PBE0-D3(BJ)//ωB97X-D3(BJ) predicts that the gas-phase ion-pair formation e⁻ + SiCl2(OSiMe3) → SiCl2⁻ + OSiMe3⁺ (rearranged) + e⁻ (remark: not checked against measurements) has a thermochemical onset at 0 K of 8.64 eV. CCSD(T)//ωB97X-D3(BJ) predicts that gaseous GeHCl2 (name: dichlorogermyl radical) (remark: not checked against measurements) has a vertical ionization energy of 9.24 eV, a first adiabatic ionization energy of 8.15 eV, an EA (vertical) of 2.20 eV, an adiabatic electron affinity of 3.03 eV and a first VDE of the corresponding monoanion of 3.69 eV. r²SCAN with HSE06 band edges predicts that an As interstitial in tetragonal BaTiO$_{3}$ (remark: the perfect host is probably unstable at 0 K; a lower state may be missing) has a maximum stable charge state of 5 e and a lower limit of the stable charge states of -1 e. r²SCAN+rVV10 predicts that Sb_2 cluster on the clean GaN(10$\bar{1}$0) surface (minimum-energy surface-parallel geometry) has a shortest Sb-Sb distance in the cluster of 2.93 Å, a nearest-neighbour distance to surface N of 2.18 Å, a cluster net charge from Bader analysis of 0.56 e, a cluster net spin magnetic moment from Hirshfeld analysis of 0.0 μB and a cluster–support adhesion energy, E$_{adh}$ (gas-phase cluster fixed in the adsorbed geometry as reference, positive for binding) of 4.11 eV. PBE0-D3(BJ)/SMD//B3LYP-D4 gives the aqueous cleavage of the Si-O bond of Si(OH)-O at a bridgehead of the cage Si(OSiH2O)3SiH (a cluster model of SiO2) by acid hydrolysis with H3O⁺ (1 M etchant, 3 more waters treated explicitly, associative channel) (remark: this method missed its lab check; probably too high, as the hydronium must stay beside the bond) a ΔG of the reactant complex vs. separated reactants (25 °C) of 35.9 kJ mol⁻¹, a G(TS1) − G(separated reactants) for Si–O bond formation with H transfer at 25 °C of 87.2 kJ mol⁻¹, a free energy of intermediate 1 (adduct) at 25 °C with respect to the separated reactants of 82.9 kJ mol⁻¹, a Gibbs free energy change from the isolated reactants to the second transition state (hydrogen transfer) at 25 °C of 89.2 kJ mol⁻¹, a relative Gibbs energy of the adduct INT2 (25 °C, separated reactants as zero) of 84.4 kJ mol⁻¹ and a G$_{rel}$ of the 3rd TS (Si–O bond scission with H transfer, T = 25 °C, zero at isolated reactants) of 91.4 kJ mol⁻¹. optB88-vdW//rev-vdW-DF2 predicts that RuH$_{2}$(PF$_{3}$)$_{2}$/RuAl(100) (Al-terminated, Al precoverage 7.4 nm⁻²) (1.07 nm² surface supercell) (remark: the same calculation in rev-vdW-DF2 missed its lab check on clean surfaces) has a ΔE$_{form}$ (ref. Ru(s), HF(g), PH$_{3}$(g), H$_{2}$(g)) of -6.70 eV. r²SCAN+rVV10 gives SiCl$_{4}$ on fluorinated α-Al$_{2}$O$_{3}$(0001) with a terminal F coverage of 5.1 nm⁻² and a bridging F coverage of 5.1 nm⁻² (molecular adsorption, coverage 0.73 nm⁻²) an adsorbate net charge from Bader analysis of 0.03 e and a vacuum level shift upon adsorption of -0.36 eV. transition-state theory on rev-vdW-DF2//r²SCAN+rVV10 gives the reaction PCl3 → PCl2* + Cl* (opening one of the surface's Si-Si bonds) on Si(100)-(2×1), with one H on each dimer atom (1.18 nm² cell, gas at 10 Pa) (remark: this method missed its lab check on sticking probabilities; with estimated vibrations) a log10(net TOF / s⁻¹) at 150 °C, without competing reactions of -14.7, a log10(net TOF / s⁻¹) at 250 °C, without competing reactions of -11.9, a log10(net TOF / s⁻¹) at 350 °C, without competing reactions of -10.0 and a log10(net TOF / s⁻¹) at 450 °C, without competing reactions of -8.6. optB88-vdW//rev-vdW-DF2 gives the loss of one F atom from adsorbed AlFI to the Al/Rh-terminated RhAl(110) surface, leaving AlI* and F* (remark: the same calculation in rev-vdW-DF2 missed its lab check; a pose with a barely broken bond is lower) an E$_{TS}$ − E$_{IS}$, with the adsorbed reactant as initial state of 0.87 eV. r²SCAN+rVV10 gives TiO$_{2}$ with a rutile-type crystal structure ((110)-oriented film under -0.5% biaxial strain, space group Imma) (remark: not checked against measurements; its symmetry isn't settled) a theoretical E$_{gap}$ of 2.2 eV. HSE06 gives tungsten ad-atom on a single freestanding sheet of 2H-phase WTe$_{2}$ (remark: the same atoms are lower as another defect; may be a broken-symmetry spin state; such sites, shapes and spins missed their lab check) a total magnetic moment (spin only) in charge state -1 of 5 μB. r²SCAN with semicore states predicts that a Zn atom (bonded to 4 O at 1.89 to 2.00 Å) in amorphous In-Ga-Zn oxide (In:Ga:Zn = 5:1:3) (defect-free, quenched sample 2) (remark: such values missed their lab check; a learned potential made the glass) has a zinc-67 quadrupolar coupling C_Q of 21.4 MHz.